First-principles data

| Compound | Symmetry | Case | Functional | Remark | Result |
|---|---|---|---|---|---|
| o-HfO2 | Pca2_1, No. 29 | silicon–tantalum complex (Si_{Hf}–Ta_{Hf}), charge -2, spin 1/2, about C1 symmetry, nucleus: O with 2 Hf at 2.01 to 2.21 Å and 1 Ta at 2.09 Å, 2.09 Å from the atom with the most spin | HSE | the electron may be partly the host's own | isotropic ¹⁷O HFCC 3.31 MHz; electron–nuclear dipolar coupling constant T for ¹⁷O (A∥ = A_iso + 2T) -3.17 MHz; net unpaired spin inside the atomic Voronoi polyhedron 0.032 electrons; p-orbital spin population in the atom's PAW sphere 0.003 electrons |
| germanium (111) surface, fully hydrogen-terminated with one H per top Ge atom, after adsorbing 6.4 H per nm² | - | removal of one surface atom as GeH3(g), lateral cell area of 1.25 nm² | HSE06//r²SCAN+rVV10 | not checked against measurements; a rebuilt layer, which a real surface needn't reach; an upper bound | energy of removal at the most favourable site found, using surface ligands where any are needed 3.08 eV |
| Si27C18O45H54 model of porous organosilicate glass (SiCOH) with two methyls for every three silicon atoms | - | reaction Si-O + H2S → Si-SH + H-O of one molecule with one Si-O bond, attack on Si bonded to 4 O, cleaving one typical 1.61 Å bond to O that bridges 2 Si at 149° | PBE0-D3(BJ) on r²SCAN+rVV10 geometries | barely checked against measurements; the glass is a bond-switching model; probably about 0.2 eV too low, to judge by coupled cluster on molecules | ΔE‡ (relative to the separated gas molecule and glass) 1.84 eV; E_act with respect to the molecule's most favorable state next to the bond 2.29 eV |
| amorphous ternary oxide containing indium and zinc in a mole ratio of 1 to 2 | - | Zn atom (neighbours O at 1.98, 1.99 and 2.01 Å; H at 1.76 Å; nearest metal Zn at 2.96 Å; 1.76 Å from the defect) at an O vacancy holding two H (charge +2; as one H on metal and a hydroxyl; the missing O was bonded to 1 In and 3 Zn; nearest metals Zn at 1.9 Å, Zn at 2.0 Å, In at 2.2 Å, Zn at 2.2 Å and Zn at 2.8 Å) | HSE06 on r²SCAN geometries | such values missed their lab check; a learned potential made the glass | ⁶⁷Zn quadrupolar coupling constant C_Q -17.4 MHz; asymmetry parameter η of the electric field gradient tensor 0.67 |
| β-Si3N4(0001) surface with 6.0 F and 6.0 NH per nm² | - | surface F atom (bonded to Si, and to Hf of the adsorbate; 0.1 Å below the adsorbate-free surface's top heavy atom) beside intact adsorbed HfF4, adsorbate coverage of 0.67 per nm² | r²SCAN ΔSCF on r²SCAN+rVV10 geometries | its lab check passed, but had no case like this | binding energy Eb of the fluorine 1s level with respect to the vacuum level of the surface without adsorbates (calibrated to one measured line) 692.85 eV |
| C | Fd-3m, No. 227 | germanium–carbon complex (Ge_{C}–C_{i}), most stable configuration of each charge state | DD-r²SCAN | - | relaxation volume for q = -1, EF at the VBM 21.2 Å3; charge-state -1 relaxation volume, Fermi level pinned to the conduction band edge 20.3 Å3; (dE_f/dε_∥)_min over orientations, (001) biaxial strain, tension positive, q = -1, EF = E_VBM -1328 meV/%; maximum dE_f/dε over defect orientations for biaxial tensile strain in the (001) plane, q = -1, EF at the VBM -670 meV/%; rate of change of the formation energy with uniaxial-stress tensile strain along [110], q = -1, Fermi energy at the valence band edge, lowest value over orientations -720 meV/%; max ∂E_form/∂ε for [110] uniaxial stress, tension positive, maximum taken over orientations, charge state q = -1, εF = VBM -279 meV/% |
| aqueous oxidation of the Si-H bond of Si-H on the dimer of a nine-atom cage cut from Si(100) and capped with H (a cluster model of silicon) by H2O2 with HCl | - | extra explicit H2O: 3, etchant: 1 M and preassociated, oxidation: single-step | ωB97M-V/C-PCM//B3LYP-D4 | this method missed its lab check; probably too high, as this functional overestimates saddles with a long O-O bond | activation Gibbs energy ΔG‡ with respect to separated reactants, Si–O and H–O bonds forming, Si–H and O–O bonds breaking, H transfer, 25 °C 133.6 kJ mol⁻¹ |
| amorphous ternary oxide containing indium and zinc in a mole ratio of 1 to 3 | - | Zn atom (bonded to 4 O; 3.37 Å from the defect) at interstitial H (charge -1; as a hydroxyl; nearest metals In at 2.6 Å, Zn at 2.7 Å, In at 2.7 Å, Zn at 2.9 Å and Zn at 2.9 Å) | r²SCAN | such values missed their lab check; a learned potential made the glass; it may ionize in a larger cell; metals trap two of the electrons, and in HSE06 such forms are almost never as stable as charge +1; includes a lasting rearrangement of the glass | ⁶⁷Zn quadrupolar coupling constant C_Q 43.4 MHz; asymmetry parameter η of the electric field gradient tensor 0.35 |
| amorphous In-Ga-Zn oxide (In:Ga:Zn = 1:2:1) | - | O atom (bonded to 2 Ga and 1 Zn; 2.64 Å from the defect) at interstitial H (charge -1; as H on metal; nearest metals Ga at 1.6 Å, In at 2.1 Å, Zn at 2.9 Å, Zn at 3.4 Å and Zn at 3.4 Å) | HSE06 on r²SCAN geometries | such values missed their lab check; a learned potential made the glass; usually not the lowest form at this charge; includes a lasting rearrangement of the glass | oxygen-17 quadrupolar coupling C_Q 4.79 MHz |
| aqueous conversion of [Sc(NH2O)(H2O)5]²⁺ (distorted pentagonal bipyramidal, singlet, ligand bound by 1 O on N and 1 amine N) to [Sc(NH2O)(H2O)6]²⁺ (dodecahedral, singlet, ligand bound by 1 O on N and 1 amine N) | - | balanced by liquid water; ligand, in any protonation state: hydroxylamine | PBE0-D3(BJ)/SMD//B3LYP-D4 with no outer waters | not checked against measurements | standard Gibbs energy change at 25 °C 16.1 kJ mol⁻¹ |
| an adlayer of NH2 on Al-terminated NiAl(100) | - | 1.0 nm² cell | rev-vdW-DF2 | - | work function of the adsorbate-covered surface at 8.0 per nm² 2.73 eV; average Bader charge per adsorbate at a coverage of 8.0 nm⁻² -0.86 e; work function of the adsorbate-covered surface at 10.0 per nm² 2.82 eV; average Bader charge per adsorbate at a coverage of 10.0 nm⁻² -0.84 e; work function of the adsorbate-covered surface at 12.1 per nm² 2.64 eV; average Bader charge per adsorbate at a coverage of 12.1 nm⁻² -0.85 e |
| aqueous cleavage of the Ge-Ge bond of GeH2-Ge on an edge of a ten-atom cage cut from germanium and capped with H, as on a (100) face (a cluster model of germanium) by HF | - | adduct-free direct pathway, 1 M etchant, 3 added explicit waters | ωB97M-V/C-PCM//B3LYP-D4 | this method missed its lab check | ΔG of the reactant complex vs. separated reactants (25 °C) 41.1 kJ mol⁻¹; Gibbs energy of activation Δ‡G at 25 °C referenced to the separated reactants (Ge–F bond making, Ge–Ge bond breaking, 4 hydrogen transfers) 173.0 kJ mol⁻¹; ΔG of the product complex vs. separated reactants (25 °C) 66.6 kJ mol⁻¹ |